With SCAN+rVV10, we obtain for In3Ga3Al2Sb8 [Cm] a theoretical gap between the highest occupied and lowest unoccupied levels of 0.000 eV.
With LDA, we obtain for ReSi₁₁N₁₆ [#1] a theoretical gap between the highest occupied and lowest unoccupied levels of 0.000 eV.
Calculations on PbSe₃ [#62] with LDA yield a theoretical gap between the highest occupied and lowest unoccupied levels of 0.000 eV.
Calculations on Bi replacing S in SnHgAg₂S₂Te₂ [#5] (1 out of 8) with mBEEF yield a theoretical gap between the highest occupied and lowest unoccupied levels of 0.000 eV.
Calculations on Si substituting for P (next to 4 Ga) in InGa2P2Sb [Imm2] (1 in 10) with LDA yield a theoretical gap between the highest occupied and lowest unoccupied levels of 0.000 eV.
Calculations on Bi substituting for Te (site 2 of 3) in Cd4HgSe2Te3 [Cm] (1 in 9) with CAM-B3LYP (remark: doubtful) yield a theoretical gap between the highest occupied and lowest unoccupied levels of 0.000 eV, a net μ_spin per cell of 0.000 μB and a largest atomic spin magnetic moment of 0.000 μB.
With HSE06, we obtain for a neutral H interstitial in stannite Cu2HgGeTe4 [I-42m] (32-atom cell) a theoretical gap between the highest occupied and lowest unoccupied levels of 0.000 eV.
With PBEsol, we obtain for Ta replacing Al in AlTi₄N₃ [#194] (with 12.5% tantalum) a theoretical gap between the highest occupied and lowest unoccupied levels of 0.000 eV.